Simulation summary

r2SCAN+rVV10 with PBEsol's Born charges and ε∞ predicts that perovskite-phase CaTiO3 with 1 lanthanum and 1 sodium co-substituted for calcium in every 8 formula units (lowest arrangement found, stress-free, space group Pm, pseudocubic axes a ≤ b ≤ c, single domain at 0 K and fixed strain) (remark: this method missed its lab check; the perovskite cell's tilts and polarity may come from its cation order; the cell is polar, so this may be a frozen ferroelectric's response; its force constants are noisier than usual; r2SCAN+rVV10 overestimates undoped CaTiO3's permittivity) has a mean static relative permittivity of 182, an εs along a of 296, a b-axis static k value of 157 and a zero-frequency relative permittivity for E ∥ c of 91.0.
r2SCAN+rVV10 predicts that the reaction OH* + H* → O* + H2(g) (elimination from an adsorbed fragment; the group's H leaves with the other site's H) at two neighbouring top atoms (In-OH and In-H) on H-terminated InN(0001) apart from the reaction site (H on three top atoms in four, 1.30 nm² cell) (remark: the surface rearranged as it relaxed) has a QTAIM (Bader) charge of the reacting In atom at the transition state of 1.60 e and a QTAIM (Bader) charge of the reacting O atom at the transition state of -1.21 e.
LC-ωPBE-D3(BJ)/SMD//B3LYP-D4 predicts that the aqueous cleavage of the Ti-N bond of Ti(OOH)(OH)2-NHTi(OH)3 (a cluster model of titanium nitride in peroxide) by HO2⁻ (keeping its O-O bond) (3 further explicit waters, etchant at 1 mol/L, a path on which the metal first binds the new group) (remark: this method missed its lab check; the metal has fewer neighbors than in many solids, so may react far more easily than its film; the metal may hold too few waters; ωB97M-V's barriers on metals are below measured ones; forms with a further bridge, which can be much lower, were left out) has a Gibbs free energy of activation ΔG‡ at 25 °C for the greatest climb from the reactants or any previously reached minimum of 47.3 kJ mol⁻¹ and a log10(k_Eyring/s⁻¹) per bond at 25 °C with 1 mol/L etchant of 4.5.
PBEsol on HSE06 geometries gives Pt on Ga's site in zinc-blende GaAs (F-43m) (charge +1, spin 1, about Cs symmetry, nucleus: As with 4 Ga at 2.45 to 2.46 Å, 6.2 Å from the atom with the most spin, mean of 2 alike, the lower in isotropic coupling's size of 2 such) (remark: the ground state is unsure; sensitive to the k-mesh) a CQ(⁷⁵As) of 7.00 MHz and a net unpaired spin inside the atomic Voronoi polyhedron of 0.037 electrons.
HSE06 on r2SCAN geometries predicts that an O atom (bonded to 3 Ga; 3.39 Å from the defect) at interstitial H (charge -1; as H on metal; nearest metals Ga at 1.6 Å, Ga at 1.8 Å, Ga at 2.8 Å, Ga at 2.9 Å and Ga at 3.0 Å) in a-Ga2O3 (remark: such values missed their lab check; a learned potential made the glass; usually not the lowest form at this charge) has a ¹⁷O NMR quadrupolar coupling parameter C_Q of 5.25 MHz.
r²SCAN predicts that an O atom (bonded to 3 Ga; 2.51 Å from the defect) at an O vacancy with one H 3.3 Å away (charge -1; as H on metal; the missing O was bonded to 2 Ga and 1 Zn; the metals nearest to the vacant site are In at 1.5 Å, Ga at 1.8 Å, Zn at 2.1 Å, In at 3.2 Å and Ga at 3.3 Å) in amorphous In-Ga-Zn oxide (In:Ga:Zn = 1:2:1) (remark: not checked against measurements; a learned potential made the glass; metals trap two of the electrons, and in HSE06 such forms are almost never as stable as charge +1; without the cell's charged background, about 0.2 eV higher per unit of positive charge; with the core hole its sign may differ) has an O 1s XPS binding energy shift (initial-state approximation) referenced to the mean of all O sites in the defect-free film of 0.03 eV and an O 1s BE shift (initial state only, same atom, defective minus pristine) of -0.25 eV.
ωB97X-D3(BJ) predicts that the silyl-transfer reaction NbBr5 + Si2Cl6 → Nb(SiCl3)Br4 + SiBrCl3 in the gas phase has a distance between the newly bonded Si and Br atoms in the second product of 2.18 Å, a Mayer bond order (MBO) of the newly formed Si–Br bond in the second product of 1.25 and a Hirshfeld atomic charge of Si in the second reaction product of 0.32 e.
r2SCAN+rVV10 gives the reaction Si-O + CH3OH → Si-OCH3 + H-O of one molecule with one Si-O bond in Si32C16O48H32 supercell representing OSG (SiCOH) with one CH2 bridge per three oxygen bridges (at one 1.62 Å bond picked as typical, with the attacked Si bonded to 4 O, and the leaving O to 2 Si at an angle of 128° to the bond, at the transition state) (remark: the glass is a bond-switching model) a Bader charge on the attacked Si atom of 3.25 e, a q_Bader(leaving O) of -1.49 e, a q_Bader(O of the molecule) of -1.40 e and a Bader charge q(H) of the transferred atom of 0.67 e.
harmonic transition-state theory on rev-vdW-DF2 predicts that the reaction CCHCHO* + O* → CCHCO* + OH* on Pt(111) (remark: this method missed its lab check on barriers) has a log10 of the forward reaction rate per site in s⁻¹ at unit coverages and 200 °C of 0.2, a log10 of the forward reaction rate per site in s⁻¹ at unit coverages and 300 °C of 2.6, a log10 of the forward reaction rate per site in s⁻¹ at unit coverages and 400 °C of 4.2 and a log10 of the reverse rate coefficient in s⁻¹ per surface site at 300 °C, for unit coverages of the reacting species of -0.9.
rev-vdW-DF2 gives Al(N(CH3)2)3 adsorbed on Al/Sc-terminated Al3Sc(111) precovered with 7.9 Br per nm² (2.03 nm² cell) (remark: this method missed its lab check on clean surfaces) a chemisorption or physisorption energy (negative if bound) of -0.72 eV.
HSE predicts that a Zn–vacancy defect pair (Zn(Al)–V(Al)) in 2H-aluminum nitride (net spin 3 μB at charge -1 and 2 μB at charge -2) (remark: the spin is unsure; the pair isn't bound at some charges; from an extrapolated curve; such barriers missed their lab check, and real ones can be far lower) has a classical hole capture barrier at charge -2 from the configuration coordinate diagram of 1.82 eV.
GGA-PBEsol gives the open [1-100] step on the (0001) surface of titanium (Ti) (No. 194) (unreconstructed, one layer high, from the vicinal (1 1 -2 11) surface with terraces 8.0 Å wide, mean of two alternating steps) (remark: the same calculation in r2SCAN+rVV10 missed its lab check) an energy to form one repeat length of step edge of 490 meV and a step energy per unit length of 97.6 meV/Å.
HSE gives near-interfacial H_i defect in an a-Al2O3/a-Si3N4 stack (2.3 Å into the amorphous Si3N4 from interface 2, bonded to 1 N at charge +1, bonded to 1 Si at charge -1) (remark: one site in one model; shallow levels aren't counted) a stable charge state q at EF = EV (amorphous Si3N4) of 1 e and a stable charge state at the CBM of amorphous Si3N4 of -1 e.
GGA-PBEsol predicts that Si-doped polar orthorhombic Hf0.75Zr0.25O2 (Pca2₁) with Si on 6.25% of cation sites (stress-free, one quasi-random Hf23Zr7Si2O64 cell) has an εr^S (static, mean) of 25.9, a κ along the long axis a (static, fixed strain) of 20.1, a static dielectric constant along b at fixed strain of 29.0 and a polar-axis (c) static dielectric constant, strain-clamped of 28.7.
TASK gives a Ge monovacancy in the vicinity of the Si0.75Ge0.25(110)/SiO2 interface with Si0.75Ge0.25 epitaxially strained to Si (6.8 Å into the Si0.75Ge0.25 from interface 1, at a site bonded to 1 Ge + 3 Si) (remark: one site in one model; one charge is only metastable; the defect moves or rebonds away from this site; the same calculation in HSE06 missed its lab check) a Fermi level position above the Si0.75Ge0.25 VBM where the stable charge state changes between -2 and -3 of 1.34 eV.
r2SCAN+rVV10 gives a freestanding nanosheet of polar Pmn2_1-phase HfO2 with (100) faces and 8 cation layers (indexed on a 3.4 × 5.1 × 3.8 Å cell, with 3 H2O taken up on each face per 39 Å² cell) (remark: not checked against measurements) a film-center polar displacement along the bulk polar direction divided by the bulk polar displacement of 96 %, a magnitude of the in-plane cation–anion polar displacement at the film center of 0.301 Å and an out-of-plane polar displacement of cations relative to anions at the film centre (magnitude) of 0.000 Å.
ωB97M-V//ωB97X-D3(BJ) predicts that Cl atom loss from gaseous MoO2Cl2(thf) upon electron attachment to leave MoO2Cl(thf)⁻ as weakly associated fragments (thf: tetrahydrofuran) (remark: not checked against measurements; a ground state's spin is unsure) has a thermochemical threshold at 0 K of 1.79 eV.
r²SCAN predicts that Au on Si's site in HfSiO4 (I41/amd) (remark: the spin is unsure) has an on-site magnetic moment of Au in the -2 charge state, integrated over the PAW sphere of 0.45 Bohr magnetons.
DD-PBE0 on HSE06 geometries predicts that a Si–H defect pair (Si(In)–H(i)) in zinc-blende indium phosphide (charge +1, spin 1/2, about C3v symmetry, nucleus: P with 1 Si at 2.27 Å and 3 In at 2.60 to 2.64 Å, 4.43 Å from the atom with the most spin, mean of 3 alike) (remark: this charge is never the stable one) has a net unpaired spin inside the atomic Voronoi polyhedron of 0.038 electrons.
r2SCAN on r2SCAN+rVV10 geometries predicts that an Al atom (bonded to 3 Cl, and to N of the surface) of intact adsorbed AlCl3 on a-Si3N4 carrying 4.3 F and 4.3 NH per square nanometre (coverage 0.86 per nm²) (remark: one small patch, and a learned potential made the glass; the surface is metastable, as it has a lower form) has an Al Bader charge (ground state) of 2.39 e, a final-state Bader charge of Al, including the core-hole charge of 2.60 e and an adsorbate's uptake of Bader electrons in response to core ionisation (overstates the charge transfer) of 0.19.
LAK on r2SCAN geometries predicts that an O atom (bonded to 4 In at 2.14 to 2.24 Å) in amorphous In-Ga-Zn-O (In:Ga:Zn = 3:1:1) (defect-free, quenched sample 6) (remark: such values missed their lab check; a learned potential made the glass) has a ¹⁷O NMR quadrupolar coupling parameter C_Q of -1.68 MHz.
PBEsol on HSE06 geometries gives a Hf–vacancy defect pair (Hf(Y)–V(O)) in cubic yttrium oxide (charge 0, spin 1/2, on the Y site with 6 O at a mean 2.28 Å, about C1 symmetry, nucleus: Y with 5 O at 2.27 to 2.34 Å, 3.92 Å from the atom with the most spin) (remark: hardly checked against measurements for such a metal; the orbital term is left out, and may be large; the isotropic part lacks core polarization) an isotropic HFCC of ⁸⁹Y of -61.8 MHz and a ⁸⁹Y uniaxial hyperfine constant (A∥ − a_iso)/2 of -2.94 MHz.
r²SCAN predicts that an O atom (neighbours Ga at 1.97 Å (which has 6 O), In at 2.09 Å (4 O), In at 2.09 Å (5 O); 3.55 Å from the defect) at an O vacancy holding one H (charge -1; as H on metal; the missing O was bonded to 1 In, 1 Ga and 2 Zn; nearest metals Ga at 1.7 Å, Zn at 1.9 Å, Zn at 1.9 Å, In at 2.6 Å and Ga at 3.2 Å) in amorphous In-Ga-Zn-O (In:Ga:Zn = 4:2:3) (remark: not checked against measurements; a learned potential made the glass; metals trap two of the electrons, and in HSE06 such forms are almost never as stable as charge +1; without the cell's charged background, about 0.2 eV higher per unit of positive charge; with the core hole its sign may differ) has an O 1s XPS binding energy shift (initial-state approximation) referenced to the mean of all O sites in the defect-free film of -0.31 eV and an O 1s BE shift (initial state only, same atom, defective minus pristine) of -0.33 eV.
ωB97M-V/SMD//B3LYP-D4 gives the aqueous cleavage of the Si-Si bond of Si(OH)2-Si on an edge of a ten-atom cage cut from silicon and capped with H, as on a (100) face (a cluster model of silicon) by acid hydrolysis with H3O⁺ (3 further explicit waters, etchant at 1 mol/L, direct path with no adduct) (remark: this method missed its lab check; probably too high, as the hydronium must stay beside the bond) a ΔG(separated reactants → reactant complex) at 25 °C of 32.9 kJ mol⁻¹, a G_rel of TS1 (Si-O formation, Si-Si scission, H transfer, T = 25 °C, isolated reactants as zero) of 120.3 kJ mol⁻¹, a Gibbs free energy change from the separated reactants to the bond-cleaved intermediate bearing a new group on the central atom at 25 °C of 116.0 kJ mol⁻¹ and a product-complex free energy at 25 °C, referenced to the free reactants of -51.9 kJ mol⁻¹.